First-principles data

indium gallium oxide (amorphous, 1 In per 2 Ga), O atom (neighbours Ga at 1.82 Å (which has 4 O), Ga at 1.83 Å (4 O), In at 2.55 Å (5 O); 2.4 Å from the defect) at interstitial H (charge -1; as H on metal; nearest metals Ga at 1.8 Å, In at 2.0 Å, In at 2.1 Å, Ga at 3.0 Å and Ga at 3.6 Å) / HSE06 on r2SCAN geometries (remark: such values missed their lab check; a learned potential made the glass; usually not the lowest form at this charge) / ¹⁷O quadrupolar coupling constant C_Q: 6.36 MHz / η (EFG): 0.48
a-InGaZnO (In:Ga:Zn = 10:1:1), O atom (bonded to 3 In and 1 Zn; 3.52 Å from the defect) at interstitial H (charge +1; as a hydroxyl; nearest metals Ga at 2.4 Å, In at 2.6 Å, In at 2.8 Å, In at 2.9 Å and Zn at 3.2 Å) / HSE06 on r2SCAN geometries (remark: such values missed their lab check; a learned potential made the glass; includes a lasting rearrangement of the glass) / ¹⁷O quadrupolar coupling constant C_Q: -2.42 MHz